r2SCAN+rVV10//rev-vdW-DF2 gives the reaction Ru(EtCp)(dmpd)* → Ru(cyclo[C(CH2CH3)CCHCHCH])(dmpd)* + H* on Ru(10-15) (dmpd: 2,4-dimethylpentadienyl) (remark: the same calculation in rev-vdW-DF2 missed its lab check; the barrier may be far too high, as the path may not begin at the reactant's lowest pose) an Ea from the adsorbed reactant of 1.09 eV and an ETS relative to the gas-phase reactant of -3.61 eV.
RPBE//rev-vdW-DF2 gives the reaction C2H4* → CH2CH* + H* on Mo(321) an Ea from the adsorbed reactant of 0.61 eV and an ETS relative to the gas-phase reactant of -0.18 eV.
rev-vdW-DF2 predicts that the reaction cyclo[C(CH3)(NCH3)N(CH3)Si]* → SiN(C(CH3)(NCH3))(CH3)* on Ir(111) (remark: this method missed its lab check) has an Ea from the adsorbed reactant of 0.43 eV.
r2SCAN+rVV10//rev-vdW-DF2 gives the elementary step CH3CHO* + * → CH3CO* + H* on Rh(111) (remark: the same calculation in rev-vdW-DF2 missed its lab check; the saddle is mainly another motion than the bond's breaking; the slab's lower magnetic state isn't used) an Ea from the adsorbed reactant of 0.27 eV and an ETS relative to the gas-phase reactant of -1.01 eV.